BaInAuGe2 [I4mm, No. 107] / HSEsol / density of electronic states g(E) within roughly 0.4 eV on either side of the Fermi level 0.314 states/eV per atom
NbMo3S4Se4 [Pmm2, No. 25], Sb-for-Se substitution (Sb_Se) (next to 3 Mo), 1 in every 8 substituted / MACE-MPA-0 (machine-learned potential) (remark: doubtful: it includes the strain energy of another functional's geometry) / ΔE_sub 1.74 eV